r2SCAN+D3(BJ) gives InPO4 (Cmcm) (on the lattice of BiPO4) a lowest optical phonon at the zone centre (negative if imaginary) of -36.03 cm⁻¹, a mean electronic relative permittivity of 3.575 and a long-wavelength refractive index (mean over directions) of 1.891. In the lab, unstrained InPO4 (orthorhombic, Cmcm) shows a refractive index of 1.618 (middle principal value).
r²SCAN gives vanadium ruthenium arsenide (VRuAs) (No. 216) a lowest optical phonon at the zone centre (negative if imaginary) of 216.8 cm⁻¹, a mean electronic relative permittivity of 25.44, a mean lattice thermal conductivity at 300 K of 30.72 W/(m K), a mean lattice thermal conductivity at 300 K with a single isotope of each element of 31.82 W/(m K), a long-wavelength refractive index (mean over directions) of 5.044 and a birefringence (extraordinary less ordinary index) of 0.000.
GGA-PBEsol predicts that magnesium zinc selenide (Mg4ZnSe5) (No. 160) (uniaxially strained by +3% along [1-100], zero transverse strain) has a lowest optical phonon at the zone centre (negative if imaginary) of 32.18 cm⁻¹.
PET-OMAD-S (machine-learned potential) predicts that magnesium platinum silicide (MgPtSi) (No. 216) has a lowest optical phonon at the zone centre (negative if imaginary) of 195.2 cm⁻¹.
HSE gives AlCu intermetallic (No. 191) (uniaxial [1-100] strain of -1.2%) a lowest optical phonon at the zone centre (negative if imaginary) of 63.21 cm⁻¹.
r²SCAN gives sodium calcium cobalt hydride (NaCaCoH6) (No. 216) a lowest optical phonon at the zone centre (negative if imaginary) of 191.4 cm⁻¹, a mean electronic relative permittivity of 3.691, a long-wavelength refractive index (mean over directions) of 1.921 and a birefringence (extraordinary less ordinary index) of 0.000.
LDA predicts that Al2NP (No. 160) has a lowest optical phonon at the zone centre (negative if imaginary) of 150.1 cm⁻¹.
SG4 predicts that Mg3Cu2In (P4/mmm) (on the lattice of Mg3Au2In) has a lowest optical phonon at the zone centre (negative if imaginary) of 64.34 cm⁻¹.